| Crystal | Symmetry | Theory | Theoretical energy band gap [eV] | experiment |
|---|---|---|---|---|
| monoclinic Hg3Se2Br2 | C2/m | optB88-vdW | 1.13 | band gap = 2.22 eV (direct) |